DFT results

Crystal	Case	Theory	F_restoring on SiF at t = 103.3 fs [eV/Å]	F_restoring on SiF at t = 130.3 fs [eV/Å]	F_restoring on SiF at t = 161.8 fs [eV/Å]
initially bare Si(100), with buckled dimers (p(2×2)), then modified (added HF: 0.8 per nm²)	recoil ejection of SiF from the surface, kick along the outward normal to the group SiF as a whole, which has 3 Si-Si bonds to the surface and whose Si lies 1.49 Å below the highest atom, 1.18 nm² cell at 0 K, one trajectory after a recoil of 8.317 eV	r2SCAN molecular dynamics	0.72	0.41	0.21